## α-tin(II) pyrophosphate (P2<sub>1</sub>/c)
r²SCAN results
mass of O<sub>2</sub> liberated in step 1 per unit mass of starting material: 27.2 %